DFT results

compound; case; functional; remark; result
a-InGaZnO4 (cooling rate 3 K/ps); "O atom (bonded to 1 In, 1 Ga and 2 Zn; 2.64 Å from the defect) at an O vacancy with one H 3.4 Å away (charge -1; as H on metal; the missing O was bonded to 2 Ga and 2 Zn; the metals nearest to the vacant site are Zn at 1.3 Å, Zn at 1.6 Å, Ga at 2.3 Å, In at 2.8 Å and Ga at 3.2 Å)"; DFT-r2SCAN; "such values missed their lab check; a learned potential made the glass; it may ionize in a larger cell; metals trap two of the electrons, and in HSE06 such forms are almost never as stable as charge +1"; "quadrupole coupling C_Q of ¹⁷O -2.98 MHz; field-gradient asymmetry η 0.24"
α-cristobalite SiO2(101) with 4.9 single silanols per nm²; "band of the O-H stretch of weakly hydrogen-bonded OH bonded to Si (the lower in wavenumber of 2 such; one mode per cell) at the reacting site before the step O-HfI3* + H2O → O-HfI2(OH)* + HI (earlier: HfI4 binds at O-H and loses I as HI), 1.6 nm² cell"; DFT-PBEsol; not checked against measurements; infrared intensity (per cell, field normal to the surface) 230 km/mol